- trigonal LaSi2Ge2 (P-3m1, no. 164), at the lattice parameters of LaAl2Ge2: PBEsol average DOS within approximately ±0.2 eV of the Fermi level 0.564 states/eV per atom, direction-averaged ω_p 5.073 eV, ħω_p,ab 5.102 eV, Drude plasma frequency for light polarized along c 5.014 eV, (ρλ)_avg over directions 12.17 10⁻¹⁶ Ω m², ρλ perpendicular to the c-axis 11.97 10⁻¹⁶ Ω m²
- tetragonal AgLi (I41/amd, no. 141), at the lattice parameters of AgAl: PBE average DOS within approximately ±0.2 eV of the Fermi level 0.329 states/eV per atom, avg. Fermi velocity v_F 8.716 10⁵ m/s
- NiAs-type SnCu (P63/mmc, no. 194): PW91 average DOS within approximately ±0.2 eV of the Fermi level 0.343 states/eV per atom, avg. Fermi velocity v_F 11.48 10⁵ m/s
- trigonal CaCu2Sb2 (P-3m1, no. 164): PBE average DOS within approximately ±0.2 eV of the Fermi level 0.389 states/eV per atom
- hexagonal IrCu (P-6m2, no. 187): RPBE average DOS within approximately ±0.2 eV of the Fermi level 1.237 states/eV per atom, avg. Fermi velocity v_F 2.949 10⁵ m/s, direction-averaged ω_p 5.939 eV, ħω_p,ab 6.772 eV, Drude plasma frequency for light polarized along c 3.755 eV, (ρλ)_avg over directions 6.940 10⁻¹⁶ Ω m²
- AlB2-type TiB2 (P6/mmm), -3% biaxial strain in the (0001) plane: PBEsol average DOS within approximately ±0.2 eV of the Fermi level 0.118 states/eV per atom, direction-averaged ω_p 3.970 eV, ħω_p,ab 4.023 eV, Drude plasma frequency for light polarized along c 3.860 eV, (ρλ)_avg over directions 21.64 10⁻¹⁶ Ω m², ρλ perpendicular to the c-axis 20.55 10⁻¹⁶ Ω m²
- cubic NbRu2Al (Fm-3m, no. 225), external pressure of 6 GPa: PBEsol average DOS within approximately ±0.2 eV of the Fermi level 0.087 states/eV per atom, arithmetic mean of the Voigt and Reuss shear moduli 134.3 GPa, Hill-averaged Young's modulus 346.7 GPa, stiffness matrix element C11 467.0 GPa, stiffness matrix element C12 181.5 GPa, stiffness matrix element C44 128.9 GPa
- cubic AuAl2 (Fm-3m, no. 225), at the lattice parameters of AuIn2: PW91 average DOS within approximately ±0.2 eV of the Fermi level 0.386 states/eV per atom, avg. Fermi velocity v_F 9.723 10⁵ m/s